the reaction CH3I* → CH3* + I* on Ni/Si-terminated NiSi(111) by rev-vdW-DF2 -> length of the breaking C-I bond in the transition state 2.66 angstrom, imaginary frequency of the transition state (magnitude, rigid slab) 363 cm-1, Bader charge on the adsorbate in the transition state (net) -0.18 e, ΔZPE‡ (forward) -0.05 eV
CH3I(ads) → CH3(ads) + I(ads) on Al-terminated θ-phase CuAl2(001) by rev-vdW-DF2 -> length of the breaking C-I bond in the transition state 2.58 angstrom, imaginary frequency of the transition state (magnitude, rigid slab) 332 cm-1, Bader charge on the adsorbate in the transition state (net) -0.47 e, ΔZPE‡ (forward) -0.05 eV
CH3I* dissociation to CH3* + I* over ε-TaN(10-11) with N termination by rev-vdW-DF2 -> length of the breaking C-I bond in the transition state 2.48 angstrom, imaginary frequency of the transition state (magnitude, rigid slab) 120 cm-1, Bader charge on the adsorbate in the transition state (net) -0.31 e, ΔZPE‡ (forward) -0.04 eV
the reaction CH3I* → CH3* + I* on Mo(321) by rev-vdW-DF2 -> length of the breaking C-I bond in the transition state 2.46 angstrom, imaginary frequency of the transition state (magnitude, rigid slab) 210 cm-1, Bader charge on the adsorbate in the transition state (net) -0.24 e, ΔZPE‡ (forward) -0.05 eV
loss of one I atom from adsorbed CH3CH2I to the Rh(111) surface, leaving C2H5* and I* by rev-vdW-DF2 -> length of the breaking C-I bond in the transition state 2.73 angstrom, imaginary frequency of the transition state (magnitude, rigid slab) 306 cm-1, Bader charge on the adsorbate in the transition state (net) 0.12 e, ΔZPE‡ (forward) -0.08 eV